Ti0.62Nb0.23Sc0.1Zr0.05O2.065 glass
functional: r²SCAN+rVV10
remark: a learned potential made the glass
Cahill–Pohl κ_min at 300 K: 1.1 W/mK
Cahill-Pohl minimum thermal conductivity at high temperature: 1.3 W/mK
longitudinal acoustic (LA) sound velocity vLA: 5.96 km s⁻¹
shear-wave velocity VS: 3.18 km s⁻¹

amorphous Si71Mg29 oxynitride with 66% N
functional: r²SCAN+rVV10
remark: a learned potential made the glass
Cahill–Pohl κ_min at 300 K: 1.5 W/mK
Cahill-Pohl minimum thermal conductivity at high temperature: 2.1 W/mK
longitudinal acoustic (LA) sound velocity vLA: 8.81 km s⁻¹
shear-wave velocity VS: 4.99 km s⁻¹

Hf0.58Mg0.42O1.58 glass
functional: r²SCAN+rVV10
remark: a learned potential made the glass
Cahill–Pohl κ_min at 300 K: 1.0 W/mK
Cahill-Pohl minimum thermal conductivity at high temperature: 1.1 W/mK
longitudinal acoustic (LA) sound velocity vLA: 5.14 km s⁻¹
shear-wave velocity VS: 2.71 km s⁻¹

HfAlZrOxNy glass (Hf:Al:Zr = 80:11:9, O:N = 81:19)
functional: r²SCAN+rVV10
remark: a learned potential made the glass
Cahill–Pohl κ_min at 300 K: 0.95 W/mK
Cahill-Pohl minimum thermal conductivity at high temperature: 1.1 W/mK
longitudinal acoustic (LA) sound velocity vLA: 5.02 km s⁻¹
shear-wave velocity VS: 2.63 km s⁻¹